Compound	Symmetry	Case	Method	Result
ScNbNi2Sn2	R3m	free carriers (electrons)	HSE06 + SOC	highest power factor over relaxation time (300 K) 18 ×10¹⁰ W/(m K² s); highest power factor over relaxation time (600 K) 43 ×10¹⁰ W/(m K² s); highest power factor over relaxation time (900 K) 67 ×10¹⁰ W/(m K² s)
I-copper tungsten selenide	-	free holes	HSE06 + SOC	Seebeck coefficient at 600 K (doping 1e+18 per cm³) 660 μV/K; Seebeck coefficient at 600 K (doping 1e+19 per cm³) 462 μV/K; Seebeck coefficient at 600 K (doping 1e+20 per cm³) 272 μV/K; Seebeck coefficient at 600 K (doping 1e+21 per cm³) 116 μV/K
Ba2BiTaO6	R-3	-	r²SCAN	formation energy -2.77 eV/atom
CaMg2CrN4	Pmn2_1	-	r²SCAN	highest mode slope 5.6 cm-1/GPa; highest mode Gruneisen parameter 0.74; least Gruneisen parameter of modes from 50 cm-1 -0.3; bulk modulus 118 GPa